compound, space group, system, method, remark, result
hexagonal Y3Pt2AuZn3, "P-62m, hexagonal", -, r²SCAN+SOC, -, density of states N(E) averaged over approximately EF ± 0.2 eV 0.635 states/eV per atom
(110) cubic Ca2AuGa surface, "Fm-3m, cubic", 10.2 Å thick film, LDA, doubtful, density of states N(E) averaged over approximately EF ± 0.2 eV 0.722 states/eV per atom
(010) monoclinic Ca3Pd4Sn2 surface, "C2/m, monoclinic", 9.0 Å thick film, vdW-DF2, doubtful, density of states N(E) averaged over approximately EF ± 0.2 eV 0.621 states/eV per atom
orthorhombic NbWSSe3, "Pmn2_1, orthorhombic", "2D form, 2L", r²SCAN+D3(BJ), -, density of states N(E) averaged over approximately EF ± 0.2 eV 0.414 states/eV per atom
Sc2N, I41/amd, "(001) surface, 7.1 Å film", PBEsol, -, density of states N(E) averaged over approximately EF ± 0.2 eV 1.128 states/eV per atom
Hf2MoRu, P4/mmm, "(110) surface, 11.4 Å film", PBEsol, -, density of states N(E) averaged over approximately EF ± 0.2 eV 1.160 states/eV per atom
(100) tetragonal YCu2Ga2 surface, "P4/nmm, tetragonal", 8.1 Å thick film, LDA, doubtful, density of states N(E) averaged over approximately EF ± 0.2 eV 0.485 states/eV per atom
ZrNi2Al5, I4/mmm, "(100) surface, 8.0 Å film", r²SCAN+SOC, -, density of states N(E) averaged over approximately EF ± 0.2 eV 0.463 states/eV per atom
(110) orthorhombic MgZrCo surface, "Cmcm, orthorhombic", 12.4 Å thick film, rVV10, -, density of states N(E) averaged over approximately EF ± 0.2 eV 0.831 states/eV per atom
WRuB4, P-6m2, "(11-20) surface, 7.3 Å film", r²SCAN, -, density of states N(E) averaged over approximately EF ± 0.2 eV 0.461 states/eV per atom
tetragonal TiNb2Cu, "P4mm, tetragonal", -, HSE06, -, density of states N(E) averaged over approximately EF ± 0.2 eV 0.692 states/eV per atom; Fermi-surface average of vF 4.513 10⁵ m/s
orthorhombic Zr2TiN, "Immm, orthorhombic", -, BEEF-vdW, -, density of states N(E) averaged over approximately EF ± 0.2 eV 0.798 states/eV per atom; Fermi-surface average of vF 2.790 10⁵ m/s